DFT results

Al7 Ni1 Ti4 in Immm, no. 71, neutral missing aluminum atom (v(Al)) (next to 6 Al, 2 Ni and 4 Ti), vs. pure elements, 36 atoms/cell; r²SCAN; defect formation energy 2.75 eV
C49-TiSi2, neutral missing titanium atom (v(Ti)), 30-site supercell, μ_Ti at the Ti-rich limit; DFT-LDA (remark: doubtful: it includes the strain energy of another functional's geometry); defect formation energy 3.24 eV
Sb6STe8 in Cm, neutral Te vacancy (site 1 of 5), 30-atom cell, from the pure elements; BEEF-vdW (remark: doubtful: it includes the strain energy of another functional's geometry); defect formation energy 1.10 eV
Cd3 Mg3 O8 Zn2 in Amm2, no. 38, neutral antisite magnesium on the cadmium sublattice (Mg(Cd)) (site 2 of 2), vs. pure elements, 32 atoms/cell; SCAN (remark: doubtful: it includes the strain energy of another functional's geometry); defect formation energy -3.37 eV
Al2 Au1 Ti1 in P4/mmm, no. 123, neutral missing gold atom (v(Au)), vs. pure elements, 32 atoms/cell; DFT-LDA (remark: doubtful: it includes the strain energy of another functional's geometry); defect formation energy 2.85 eV
Al2 Se2 Sr1 Te2 in Cccm, no. 66, neutral missing strontium atom (v(Sr)), vs. pure elements, 28 atoms/cell; DFT-LDA (remark: doubtful: it includes the strain energy of another functional's geometry); defect formation energy 6.28 eV
S7 Sn4 Te1 in Pm, no. 6, neutral antisite tin on the sulfur sublattice (Sn(S)) (site 4 of 7), vs. pure elements, 24 atoms/cell; optB86b-vdW (remark: doubtful: it includes the strain energy of another functional's geometry); defect formation energy 1.24 eV
Al5 Co6 Ti1 in Cmmm, no. 65, neutral antisite cobalt on the aluminum sublattice (Co(Al)) (site 1 of 3), vs. pure elements, 36 atoms/cell; GGA-PBEsol; defect formation energy 1.93 eV
Ir2 Lu2 O7 in Fd-3m, no. 227, neutral missing oxygen atom (v(O)) (next to 2 Ir), vs. pure elements, 44 atoms/cell; optPBE-vdW (remark: doubtful: it includes the strain energy of another functional's geometry); defect formation energy 3.23 eV
K3Nb2BiO9 in P-3m1, neutral K vacancy (site 1 of 2), 30-atom cell, from the pure elements; SCAN+rVV10 (remark: doubtful: it includes the strain energy of another functional's geometry); defect formation energy 5.36 eV
Pb1 S2 Sn1 in P-1, no. 2, neutral missing lead atom (v(Pb)), vs. pure elements, 32 atoms/cell; GGA-PBEsol (remark: doubtful); defect formation energy 1.08 eV
As3 Sc4 Se1 in Cmmm, no. 65, neutral missing arsenic atom (v(As)) (site 2 of 2), vs. pure elements, 32 atoms/cell; PET-MAD-S 1.6 (machine-learned potential); defect formation energy 3.94 eV
Al1 In3 N4 in Pc, no. 7, neutral missing nitrogen atom (v(N)) (site 3 of 4), vs. pure elements, 32 atoms/cell; GGA-PBEsol; defect formation energy 2.31 eV
RbKCd2As2 in P-3m1, neutral K-on-Rb antisite, 24-atom cell, from the pure elements; rSCAN (remark: doubtful: it includes the strain energy of another functional's geometry); defect formation energy -0.02 eV
Sb2 Sr1 Zn1 in P4/nmm, no. 129, neutral antisite antimony on the zinc sublattice (Sb(Zn)), vs. pure elements, 32 atoms/cell; r²SCAN; defect formation energy 2.43 eV
YZr2Ni9 in P4/mmm, neutral Y vacancy, 48-atom cell, from the pure elements; GGA-PBEsol; defect formation energy 3.96 eV